Relaxed structures from a DFT study of these cases:
- an O vacancy with added 2 H near the interface of amorphous ZrO2 on amorphous Al2O3
- an O vacancy near the interface of amorphous ZrO2 on amorphous Al2O3

They can include metastable forms and reference structures, such as a clean host or a free molecule. Learned potentials proposed many of the starting structures, and made any amorphous part.

A periodic cell (Al52H2O157Zr40, charge -1, net moment 1 μB), relaxed in r2SCAN:
251
Lattice="11 0 0 0 11 0 0 0 23.5601" pbc="T T T"
O 0.7 4.508 0.111
Zr 0.018 6.571 0.149
Al 3.254 7.141 0.106
Zr 4.628 2.238 0.446
O 6.987 7.276 0.381
Zr 1.105 9.469 0.407
O 9.607 3.078 0.503
O 2.307 0.154 0.581
O 3.711 5.415 0.552
Zr 8.144 1.741 0.839
O 10.149 8.347 1.001
Zr 4.489 9.968 1.076
Zr 8.026 8.814 1.159
O 1.69 7.541 1.25
O 4.363 7.769 1.435
O 8.597 10.902 1.423
O 7.39 5.027 1.537
O 0.845 1.944 1.654
O 6.3 9.814 1.804
Zr 5.324 5.809 1.893
O 4.35 1.056 2.006
O 4.973 3.669 2.011
O 10.254 5.854 2.091
Zr 10.991 3.815 2.152
O 0.754 9.819 2.397
O 6.958 1.64 2.572
O 3.312 9.859 2.73
Zr 2.061 0.591 2.766
Zr 10.516 8.055 3.049
O 1.619 4.309 3.068
O 8.498 9.041 3.214
Zr 8.312 5.414 3.301
Zr 2.902 7.932 3.287
O 3.898 6.149 3.389
O 6.634 6.766 3.35
O 9.471 3.62 3.54
Zr 7.386 10.809 3.496
Zr 5.184 2.388 3.603
O 1.178 7.083 3.939
O 3.283 1.581 4.114
O 9.059 0.789 4.201
O 6.911 3.986 4.217
O 9.338 6.961 4.433
O 0.957 0.752 4.47
O 5.994 9.569 4.488
Zr 2.662 4.968 4.614
O 4.375 3.858 4.769
Zr 7.407 7.963 4.905
Zr 8.32 2.568 5.002
O 10.842 8.985 4.991
O 6.494 1.447 5.098
O 3.367 8.414 5.207
Zr 10.368 10.86 5.512
O 1.764 3.381 5.637
O 8.393 9.745 5.672
O 7.426 6.041 5.782
Zr 2.328 1.415 5.973
Zr 10.888 7.159 6.032
Zr 5.78 4.75 6.056
O 1.561 5.897 6.145
Zr 4.741 9.488 6.173
O 4.154 0.465 6.306
O 10.017 2.008 6.301
O 10.136 5.185 6.283
O 4.13 5.955 6.36
O 7.666 3.482 6.722
O 6.465 8.358 6.704
O 1.289 10.872 6.781
Zr 0.665 4.11 7.179
O 4.853 3.327 7.353
O 1.066 8.103 7.438
Zr 8.44 5.288 7.535
Zr 5.703 1.488 7.571
Zr 2.844 6.911 7.606
Zr 7.775 9.742 7.602
O 9.898 10.494 7.581
O 7.741 0.852 7.719
O 9.344 7.36 7.66
O 1.546 2.341 7.935
O 6.404 5.302 8.046
O 3.747 8.737 8.021
O 5.784 10.389 7.967
Zr 9.533 1.631 8.266
O 9.968 3.745 8.437
Zr 0.717 9.896 8.443
O 1.433 5.463 8.528
O 3.945 1.033 8.856
Zr 5.178 4.273 9.287
O 3.923 6.027 9.262
O 6.151 2.416 9.396
O 8.401 9.314 9.524
O 10.959 0.743 9.554
O 8.614 5.613 9.564
Zr 4.287 10.115 9.559
Zr 2.235 1.812 9.796
O 2.158 10.462 9.815
O 3.209 3.668 9.879
Zr 9.472 7.47 9.873
O 0.059 8.722 10.047
O 8.932 2.2 10.163
O 5.812 8.483 10.234
O 2.271 7.436 10.286
Zr 2.042 5.339 10.433
O 0.799 3.683 10.605
Zr 9.609 4.082 10.592
H 5.968 5.902 10.61
O 5.844 10.927 10.674
Zr 4.353 7.272 10.873
O 10.703 6.073 11.064
Zr 7.285 9.606 11.208
Zr 5.675 1.821 11.351
O 5.458 3.857 11.371
O 3.649 9.161 11.431
Zr 10.133 0.914 11.497
O 3.72 1.463 11.451
O 8.423 7.781 11.582
Zr 1.552 9.015 11.557
O 1.275 1.456 11.774
O 8.147 0.412 11.964
O 8.209 4.543 12.072
Al 6.492 5.008 12.145
O 3.369 5.989 12.164
O 10.183 2.814 12.309
O 10.895 10.127 12.293
Al 0.908 3.186 12.353
H 6.313 6.71 12.51
Al 10.856 6.292 12.836
Al 2.746 1.219 12.924
O 1.185 7.482 13.005
O 0.81 4.824 13.149
O 6.404 1.994 13.197
Al 7.729 7.389 13.213
O 7.109 9.11 13.216
O 2.08 10.466 13.365
O 2.249 2.899 13.533
Al 8.05 1.317 13.615
O 9.211 6.311 13.683
Al 2.8 6.614 13.777
O 4.198 0.637 13.924
O 9.803 0.775 13.855
O 6.647 4.778 13.94
Al 8.403 4.564 14.05
Al 0.299 10.688 14.041
O 3.546 8.213 14.164
Al 3.518 10.001 14.41
O 8.631 2.855 14.468
O 4.432 5.956 14.653
Al 5.575 1.381 14.759
Al 1.579 4.068 14.821
O 7.119 0.388 14.863
Al 6.914 9.632 14.901
O 6.831 7.377 14.953
O 0.853 1.197 15.057
Al 10.224 2.148 15.067
Al 5.48 4.713 15.243
O 2.003 5.811 15.233
Al 4.92 7.6 15.214
O 10.854 3.856 15.423
O 5.202 9.496 15.422
O 10.811 9.65 15.385
O 5.236 2.987 15.5
O 8.278 9.15 15.911
O 8.425 5.237 15.955
O 2.934 10.65 15.955
Al 2.184 1.272 16.215
O 2.379 3.14 16.166
Al 8.232 7.303 16.159
O 10.012 7.076 16.394
O 9.645 1.246 16.497
Al 9.339 10.443 16.548
Al 10.239 5.171 16.574
Al 0.071 8.471 16.677
O 5.191 0.862 16.751
O 4.387 7.457 16.894
O 5.889 4.924 17.048
Al 2.224 6.216 16.981
Al 4.369 10.295 17.065
Al 5.477 2.512 17.222
O 1.643 7.905 17.32
O 7.227 2.825 17.527
Al 7.663 4.628 17.492
O 0.702 5.468 17.522
O 7.383 7.202 17.729
Al 8.522 1.668 17.756
O 10.375 9.719 17.814
O 8.04 10.988 17.844
O 2.499 1.49 17.924
Al 2.543 3.342 17.948
O 3.2 5.165 18.035
Al 5.661 7.724 18.048
O 9.56 4.313 18.058
O 5.636 9.493 18.167
O 3.074 10.059 18.392
O 4.408 3.133 18.527
Al 4.911 5.011 18.603
Al 2.187 8.651 18.844
Al 7.03 10.18 18.996
O 1.157 3.518 19.112
Al 0.148 5.034 19.21
O 7.623 5.09 19.235
O 9.136 2.044 19.335
O 5.332 6.619 19.359
Al 10.705 10.359 19.439
Al 2.687 0.478 19.456
Al 8.026 6.907 19.485
O 9.769 6.793 19.622
O 0.864 0.615 19.751
Al 8.811 3.819 19.773
O 7.694 8.774 19.793
O 0.713 8.962 19.798
O 1.159 6.217 20.128
O 3.065 7.913 20.154
O 6.7 0.426 20.268
O 2.749 2 20.443
Al 0.992 2.298 20.387
O 5.311 4.433 20.38
Al 3.971 3.215 20.582
Al 0.035 7.525 20.563
O 9.443 10.75 20.583
Al 8.273 1.264 20.735
O 10.253 4.236 20.721
O 3.736 10.628 20.773
Al 2.703 6.306 21.009
O 7.839 3.032 21.062
Al 5.687 6.048 21.166
O 7.279 6.866 21.204
O 2.975 4.517 21.347
Al 3.954 8.863 21.4
Al 5.272 0.261 21.457
Al 7.234 8.597 21.517
O 5.062 2.211 21.575
O 5.66 9.343 21.669
Al 6.381 3.409 21.872
O 4.313 6.939 21.931
O 0.428 2.403 22.083
O 0.029 8.039 22.25
Al 9.49 10.573 22.358
O 8.44 0.976 22.49
Al 10.317 3.852 22.552
O 6.31 5.019 22.573
O 1.933 6.353 22.642
O 8.382 9.247 22.655
O 9.371 5.497 22.936
O 3.106 8.921 23.04
Al 2.469 4.543 23.116
O 0.045 10.947 23.061
O 5.084 0.332 23.228
O 2.75 2.768 23.428
Al 1.247 1.525 23.489
O 6.574 2.661 23.514
Al 7.678 5.729 23.454

A periodic cell (Al52H2O157Zr40), relaxed in r2SCAN:
251
Lattice="11 0 0 0 11 0 0 0 23.5601" pbc="T T T"
O 0.691 4.518 0.135
Al 3.253 7.146 0.105
Zr 0.003 6.568 0.162
Zr 4.614 2.259 0.438
Zr 1.099 9.473 0.392
O 9.596 3.099 0.517
O 7.078 7.276 0.467
O 2.296 0.155 0.575
O 3.706 5.417 0.552
Zr 8.122 1.783 0.838
O 10.086 8.293 1.053
Zr 8.025 8.926 1.095
Zr 4.47 9.989 1.055
O 1.66 7.558 1.256
O 4.369 7.776 1.424
O 8.61 10.931 1.387
O 7.408 5.001 1.603
O 0.833 1.95 1.662
O 6.3 9.835 1.781
Zr 5.325 5.789 1.886
O 4.328 1.069 1.991
O 4.979 3.663 2.005
O 10.218 5.877 2.11
Zr 10.978 3.818 2.164
O 0.743 9.81 2.393
O 6.944 1.607 2.57
O 3.31 9.868 2.706
Zr 2.056 0.593 2.771
O 1.609 4.325 3.045
Zr 10.629 8.038 3.065
O 8.476 8.948 3.137
Zr 2.975 7.934 3.281
Zr 8.237 5.337 3.441
O 3.927 6.135 3.379
O 6.623 6.73 3.354
Zr 7.384 10.787 3.502
Zr 5.173 2.366 3.599
O 9.46 3.602 3.571
O 1.251 7.064 3.895
O 3.306 1.526 4.135
O 9.068 0.735 4.181
O 6.896 3.904 4.228
O 9.365 6.949 4.393
O 0.949 0.743 4.455
O 6.004 9.56 4.475
Zr 2.642 4.986 4.605
O 4.353 3.86 4.711
Zr 7.417 7.948 4.885
Zr 8.336 2.49 5.022
O 10.868 8.946 4.969
O 6.495 1.383 5.088
O 3.398 8.437 5.183
Zr 10.388 10.825 5.52
O 1.761 3.381 5.611
O 8.42 9.696 5.645
O 7.494 5.958 5.658
Zr 2.315 1.409 5.978
Zr 5.747 4.753 6.015
O 1.538 5.901 6.142
Zr 10.839 7.134 6.078
Zr 4.752 9.495 6.194
O 10.027 1.947 6.28
O 10.148 5.137 6.259
O 4.098 5.949 6.324
O 4.122 0.477 6.409
O 7.691 3.419 6.726
O 6.474 8.323 6.677
O 1.268 10.857 6.76
Zr 0.699 4.095 7.19
O 4.88 3.341 7.271
O 1.057 8.097 7.437
Zr 5.733 1.519 7.544
Zr 8.465 5.213 7.513
Zr 2.823 6.914 7.601
O 9.352 7.301 7.63
Zr 7.784 9.713 7.595
O 9.903 10.457 7.583
O 7.755 0.823 7.684
O 1.64 2.322 7.921
O 6.433 5.372 7.923
O 3.737 8.745 7.974
O 5.812 10.379 7.964
Zr 9.536 1.601 8.26
O 10.011 3.693 8.415
O 1.417 5.462 8.527
Zr 0.742 9.887 8.46
O 4.161 1.097 9.081
O 3.883 6.057 9.249
O 6.259 2.55 9.277
Zr 5.23 4.44 9.264
O 0 0.74 9.525
O 8.633 5.542 9.539
O 8.399 9.248 9.494
Zr 4.33 10.041 9.579
Zr 2.242 1.825 9.84
O 2.218 10.487 9.768
O 3.261 3.67 9.857
Zr 9.471 7.417 9.882
O 0.055 8.719 10.048
O 8.942 2.166 10.145
O 5.775 8.509 10.16
H 5.907 6.004 10.322
O 2.273 7.423 10.32
Zr 2.068 5.337 10.44
O 0.831 3.655 10.627
Zr 9.629 4.035 10.604
O 5.851 10.901 10.797
Zr 4.452 7.197 10.948
Zr 5.483 1.832 11.001
O 10.695 6.054 11.072
Zr 7.306 9.559 11.207
O 5.484 3.959 11.273
O 3.67 9.146 11.444
Zr 10.172 0.836 11.467
O 3.612 1.525 11.506
O 8.368 7.688 11.542
Zr 1.582 8.964 11.576
O 1.249 1.424 11.803
O 8.253 0.264 11.944
O 8.328 4.473 12.152
O 3.287 5.938 12.18
O 10.17 2.72 12.297
O 10.923 10.085 12.315
Al 0.874 3.163 12.378
H 6.058 6.781 12.413
Al 6.695 3.992 12.471
O 6.625 2.221 12.737
Al 10.814 6.292 12.847
Al 2.7 1.226 12.981
O 1.163 7.466 13.027
Al 7.548 7.255 13.129
O 0.702 4.791 13.191
O 7.092 9.046 13.189
O 2.084 10.466 13.4
Al 8.06 1.352 13.49
O 2.207 2.91 13.562
O 9.171 6.335 13.708
Al 2.783 6.601 13.786
O 4.199 0.675 13.928
O 9.768 0.742 13.892
O 6.725 4.761 14.044
Al 0.282 10.674 14.049
Al 8.523 4.623 14.196
O 3.537 8.205 14.179
Al 3.52 10 14.412
O 8.617 2.855 14.472
O 7.001 0.46 14.662
O 4.412 5.933 14.684
Al 1.525 4.082 14.835
Al 6.902 9.674 14.814
Al 5.452 1.274 14.98
O 6.789 7.342 14.957
O 0.838 1.202 15.057
Al 10.193 2.134 15.067
O 1.974 5.817 15.242
Al 4.921 7.592 15.204
Al 5.477 4.721 15.276
O 5.201 9.542 15.402
O 10.807 9.661 15.418
O 5.262 2.97 15.486
O 10.8 3.871 15.459
O 8.233 9.212 15.872
O 8.439 5.25 16.002
O 2.952 10.69 15.961
Al 8.214 7.355 16.128
Al 2.146 1.289 16.235
O 2.346 3.156 16.181
O 9.989 7.105 16.415
O 9.659 1.256 16.521
Al 9.344 10.454 16.54
Al 10.239 5.206 16.622
Al 0.064 8.48 16.702
O 5.195 0.891 16.8
O 4.385 7.489 16.889
Al 2.224 6.235 16.984
O 5.872 4.886 17.08
Al 4.343 10.294 17.092
Al 5.495 2.584 17.258
O 1.639 7.921 17.336
O 7.247 2.849 17.549
Al 7.665 4.658 17.525
O 0.705 5.497 17.548
O 7.373 7.216 17.714
O 8.018 0.023 17.821
Al 8.54 1.691 17.772
O 10.345 9.722 17.832
O 2.502 1.508 17.938
Al 2.53 3.362 17.96
O 3.199 5.183 18.043
Al 5.657 7.746 18.046
O 9.567 4.356 18.106
O 5.618 9.516 18.171
O 3.05 10.073 18.404
O 4.402 3.154 18.566
Al 4.898 5.038 18.638
Al 2.171 8.661 18.865
Al 7.016 10.219 18.977
O 1.155 3.538 19.129
Al 0.147 5.052 19.234
O 7.612 5.123 19.257
O 9.139 2.076 19.352
O 5.326 6.646 19.365
Al 10.693 10.377 19.444
Al 2.673 0.495 19.47
Al 8.019 6.94 19.481
O 9.756 6.832 19.653
O 0.852 0.634 19.752
Al 8.809 3.854 19.796
O 7.689 8.813 19.759
O 0.703 8.987 19.823
O 1.145 6.244 20.151
O 3.059 7.927 20.167
O 6.688 0.453 20.263
Al 0.979 2.313 20.399
O 5.306 4.466 20.421
O 2.736 2.011 20.464
Al 3.957 3.231 20.591
Al 0.025 7.553 20.594
O 9.428 10.787 20.576
Al 8.253 1.302 20.735
O 10.254 4.257 20.744
O 3.732 10.643 20.777
Al 2.693 6.321 21.021
O 7.818 3.065 21.064
Al 5.694 6.088 21.191
O 7.268 6.92 21.197
O 2.96 4.532 21.352
Al 3.951 8.881 21.404
Al 5.264 0.291 21.455
Al 7.237 8.648 21.472
O 5.055 2.236 21.583
O 5.658 9.366 21.682
Al 6.363 3.459 21.873
O 4.307 6.96 21.949
O 0.414 2.414 22.096
O 0.033 8.072 22.29
Al 9.492 10.632 22.342
O 8.432 1.019 22.489
Al 10.314 3.86 22.563
O 6.329 5.067 22.607
O 8.385 9.294 22.618
O 1.924 6.361 22.654
O 9.373 5.5 22.945
O 3.095 8.934 23.046
Al 2.455 4.552 23.123
O 0.039 10.964 23.065
O 5.085 0.356 23.226
O 2.733 2.778 23.431
Al 1.239 1.536 23.495
O 6.563 2.699 23.513
Al 7.707 5.713 23.528

A periodic cell (Al52H2O157Zr40, charge +1, net moment 1 μB), relaxed in r2SCAN:
251
Lattice="11 0 0 0 11 0 0 0 23.5601" pbc="T T T"
O 0.688 4.512 0.139
Al 3.259 7.136 0.101
Zr 0 6.564 0.158
Zr 4.607 2.249 0.43
Zr 1.103 9.468 0.383
O 9.597 3.095 0.522
O 7.071 7.276 0.46
O 2.301 0.15 0.572
O 3.707 5.407 0.555
Zr 8.12 1.783 0.832
O 10.089 8.291 1.048
Zr 8.027 8.918 1.082
Zr 4.479 9.979 1.054
O 1.65 7.552 1.275
O 4.368 7.762 1.425
O 8.603 10.93 1.403
O 7.418 5.001 1.57
O 0.84 1.94 1.661
O 6.308 9.824 1.772
Zr 5.337 5.772 1.874
O 4.331 1.06 1.991
O 4.985 3.654 2.003
O 10.202 5.863 2.108
Zr 10.999 3.8 2.155
O 0.747 9.82 2.39
O 6.958 1.606 2.585
O 3.318 9.855 2.711
Zr 2.072 0.586 2.764
O 1.627 4.319 3.049
Zr 10.646 8.055 3.054
O 8.503 8.942 3.123
Zr 2.983 7.915 3.263
Zr 8.291 5.351 3.374
O 3.95 6.121 3.386
O 6.653 6.718 3.351
Zr 7.431 10.781 3.483
Zr 5.188 2.351 3.587
O 9.486 3.607 3.563
O 1.25 7.068 3.917
O 3.325 1.526 4.138
O 9.099 0.76 4.154
O 6.935 3.919 4.189
O 9.39 6.957 4.387
O 6.038 9.554 4.438
O 0.97 0.763 4.454
Zr 2.668 4.966 4.596
O 4.401 3.862 4.707
Zr 7.453 7.949 4.861
Zr 8.352 2.502 5
O 10.884 8.965 4.967
O 6.508 1.404 5.123
O 3.45 8.388 5.162
Zr 10.406 10.846 5.504
O 1.784 3.382 5.625
O 8.43 9.745 5.613
O 7.516 5.978 5.672
Zr 5.845 4.734 5.949
Zr 2.341 1.415 5.975
O 1.601 5.905 6.141
Zr 10.905 7.146 6.051
Zr 4.789 9.493 6.137
O 10.01 1.959 6.271
O 10.191 5.164 6.276
O 4.16 0.478 6.406
O 4.162 5.875 6.417
O 7.662 3.468 6.692
O 6.512 8.334 6.653
O 1.288 10.874 6.757
O 4.84 3.281 7.221
Zr 0.74 4.123 7.205
O 1.107 8.091 7.441
Zr 5.755 1.459 7.537
Zr 8.49 5.25 7.506
Zr 2.904 6.915 7.602
O 9.373 7.338 7.607
Zr 7.825 9.717 7.57
O 9.923 10.471 7.573
O 7.768 0.844 7.733
O 1.639 2.333 7.931
O 6.419 5.353 7.946
O 3.781 8.739 7.87
O 5.845 10.369 7.949
Zr 9.583 1.603 8.256
O 10.023 3.715 8.402
Zr 0.77 9.876 8.447
O 1.497 5.492 8.53
Zr 5.03 4.335 8.968
O 4.177 1.101 9.1
O 6.218 2.666 9.327
O 3.989 6.122 9.381
O 0.039 0.749 9.529
O 8.646 5.585 9.519
O 8.404 9.256 9.481
Zr 4.374 9.915 9.541
Zr 2.235 1.773 9.832
O 3.228 3.673 9.819
O 2.242 10.459 9.753
Zr 9.498 7.446 9.869
O 0.055 8.757 10.049
O 8.961 2.168 10.121
O 5.824 8.472 10.231
Zr 2.046 5.371 10.469
O 2.217 7.443 10.467
O 0.833 3.665 10.634
Zr 9.64 4.053 10.577
O 5.84 10.89 10.79
Zr 5.454 1.768 10.96
O 10.721 6.058 11.06
Zr 4.331 7.414 11.089
Zr 7.349 9.569 11.212
O 5.372 4.319 11.297
Zr 10.159 0.86 11.463
O 3.596 1.672 11.543
O 8.445 7.739 11.561
Zr 1.531 9.018 11.628
O 3.644 9.258 11.595
H 4.562 4.697 11.743
O 1.235 1.41 11.805
O 8.223 0.304 11.927
O 8.317 4.523 12.067
O 3.274 5.81 12.2
O 10.152 2.739 12.281
H 6.183 6.69 12.342
O 10.864 10.09 12.333
Al 0.86 3.17 12.378
Al 6.709 4.08 12.432
O 6.619 2.317 12.592
Al 10.809 6.292 12.847
Al 2.675 1.236 12.992
Al 7.578 7.254 13.118
O 1.155 7.464 13.061
O 0.686 4.791 13.201
O 7.072 9.036 13.175
Al 8.024 1.402 13.45
O 2.031 10.473 13.423
O 2.166 2.9 13.584
O 9.167 6.315 13.707
Al 2.758 6.559 13.804
O 4.171 0.668 13.908
O 9.733 0.769 13.873
O 6.718 4.74 14.044
O 3.543 8.17 14.142
Al 0.233 10.69 14.067
Al 8.511 4.637 14.247
O 8.583 2.869 14.445
Al 3.498 9.981 14.389
O 6.941 0.496 14.589
O 4.405 5.911 14.674
Al 6.875 9.704 14.783
Al 1.485 4.07 14.853
O 6.782 7.324 14.943
Al 5.388 1.247 15.012
O 0.79 1.2 15.082
Al 10.152 2.138 15.069
Al 4.921 7.576 15.191
Al 5.469 4.704 15.283
O 1.958 5.796 15.259
O 5.181 9.547 15.374
O 10.759 9.664 15.422
O 5.236 2.955 15.491
O 10.751 3.878 15.461
O 8.186 9.234 15.861
O 2.936 10.682 15.948
O 8.411 5.246 16.018
Al 8.18 7.377 16.136
Al 2.109 1.274 16.246
O 2.306 3.143 16.192
O 9.953 7.113 16.415
O 9.602 1.257 16.509
Al 10.206 5.213 16.639
Al 9.309 10.454 16.55
Al 0.038 8.482 16.704
O 5.172 0.875 16.812
O 4.377 7.497 16.874
Al 2.191 6.226 16.996
O 5.85 4.882 17.083
Al 4.312 10.274 17.094
Al 5.471 2.572 17.268
O 1.615 7.918 17.332
Al 7.639 4.654 17.541
O 7.218 2.845 17.561
O 0.672 5.499 17.559
O 7.352 7.217 17.719
O 7.99 0.018 17.831
Al 8.509 1.687 17.784
O 10.318 9.722 17.834
O 2.487 1.495 17.942
Al 2.51 3.35 17.967
O 3.175 5.18 18.046
Al 5.636 7.742 18.047
O 9.539 4.35 18.114
O 5.594 9.511 18.173
O 3.024 10.063 18.402
O 4.377 3.148 18.567
Al 4.873 5.033 18.64
Al 2.148 8.652 18.867
Al 6.99 10.211 18.985
O 1.136 3.531 19.131
Al 0.128 5.045 19.245
O 7.59 5.122 19.27
O 9.122 2.07 19.356
O 5.305 6.641 19.365
Al 10.675 10.373 19.443
Al 2.656 0.485 19.475
Al 8.002 6.937 19.488
O 9.737 6.826 19.659
O 0.835 0.627 19.756
Al 8.791 3.848 19.803
O 7.665 8.805 19.765
O 0.681 8.98 19.82
O 1.126 6.237 20.161
O 3.04 7.92 20.169
O 6.671 0.447 20.272
Al 0.963 2.305 20.4
O 5.288 4.457 20.418
O 2.72 2.002 20.468
Al 3.938 3.224 20.595
Al 0.007 7.548 20.595
O 9.411 10.78 20.573
Al 8.239 1.295 20.739
O 10.239 4.246 20.747
O 3.718 10.634 20.777
Al 2.676 6.315 21.023
O 7.802 3.057 21.069
Al 5.678 6.08 21.186
O 7.255 6.913 21.21
O 2.945 4.528 21.354
Al 3.938 8.873 21.403
Al 5.248 0.283 21.456
Al 7.221 8.643 21.479
O 5.036 2.232 21.592
O 5.643 9.359 21.691
Al 6.347 3.453 21.872
O 4.295 6.954 21.949
O 0.407 2.409 22.099
O 0.034 8.07 22.292
Al 9.494 10.626 22.335
O 8.434 1.014 22.494
Al 10.31 3.854 22.563
O 6.309 5.06 22.606
O 8.383 9.29 22.615
O 1.919 6.357 22.665
O 9.373 5.5 22.937
Al 2.451 4.546 23.125
O 3.089 8.924 23.052
O 0.04 10.957 23.063
O 5.081 0.349 23.227
O 2.727 2.773 23.433
Al 1.238 1.527 23.49
O 6.557 2.691 23.514
Al 7.7 5.722 23.491
